1. bare (110) surface of InAs, band of the antisymmetric deformation of CH3 bonded to Si (mixed with the antisymmetric deformation of CH3 bonded to N; 7 modes per cell) at the reacting site after the step SiMe3(NMe2) → SiMe3* + NMe2*, slab model with a cell area of 1.6 nm²: PBEsol (remark: the product may have lower forms) intensity-weighted mean harmonic frequency 1368 cm-1
2. hydroxylated (0001) surface of α-Al2O3 at a bridging OH coverage of 15.3 nm⁻², band of the bend of OH bonded to two Al and Ru (the 2nd highest in wavenumber of 3 such; one mode per cell) at the reacting site after the step O-H* + RuCp2 → O-Ru(C5H5)* + CpH, slab model with a cell area of 1.4 nm²: rev-vdW-DF2 (remark: not checked against measurements; the product may have lower forms) out-of-plane IR intensity per cell 17 km/mol
3. gaseous RhCp(C2Me2), name: (2-butyne)(cyclopentadienyl)rhodium: binary-encounter-Bethe (BEB) theory on G0W0 levels//ωB97X-D3(BJ) (remark: not checked against measurements) total cross section for ionization by electron impact at 50 eV 29.5 Å², total cross section for ionization by electron impact at 70 eV 30.7 Å², total cross section for ionization by electron impact at 100 eV 29.7 Å², total cross section for ionization by electron impact at 200 eV 23.4 Å², total cross section for ionization by electron impact at 500 eV 13.7 Å², total cross section for ionization by electron impact at 1000 eV 8.32 Å²
4. monoclinic ZrO2 (space group P21/c), Ti_Zr-V_O complex, charge +2, on the O site with 3 Zr at 2.05 to 2.16 Å, atom: Ti with 6 O at 1.89 to 2.27 Å, part of the defect: HSE06 ΔSCF on r2SCAN geometries (remark: such values missed their lab check, which had only other elements) Ti 2p XPS chemical shift vs. Ti on the Zr site (q = 0) 0.33 eV